compound & system & functional & remark & result \\
\hline
adsorbed N atom (N_ad) on free-standing monolayer 1T-HfSe₂ & - & HSE06 & the same atoms are lower as another defect; not checked against measurements & binding energy of the free neutral atom to the sheet (positive if bound) 1.48 eV \\
surface reaction Rh(CH₂CHCH₂)₃(ads) + O(ads) → Rh(CH₂CHCH₂)₂(ads) + CH₂CH(CH₂)O(ads) on Rh(100) & - & harmonic transition-state theory on rev-vdW-DF2 & this method missed its lab check on barriers; the barrier may be far too high, as the path may not begin at the reactant's lowest pose; the path may not begin at the reactant's pose; DFT didn't follow the whole path & log10 of the backward rate constant in s⁻¹ (300 °C, per site at unit coverages) 3.0 \\
N₂H₄* dissociation into NH₂NH* + H* on the Ir(111) surface at an acac coverage of 1.9 nm⁻² & 1.61 nm² cell, acac: acetylacetonate & RPBE//rev-vdW-DF2 & any barrier to entering the layer is left out & energy of the transition state relative to the gas-phase reactant 0.25 eV \\
pristine p(2×2)-reconstructed Si(100) with buckled dimers & C atom (in C5H5Mg; bonded to H, 2 C and Mg; one of 5 alike) of the adsorbed product of the step MgCp2 → Mg(C5H5)* + C5H5*, coverage 0.85 × 10¹⁴ cm⁻² & PBEsol ΔSCF on r2SCAN+rVV10 geometries & not checked against measurements; the product may have lower forms & core-level C 1s binding-energy shift (relative to C bonded to H, 2 C and Mg in gaseous MgCp2) -0.93 eV \\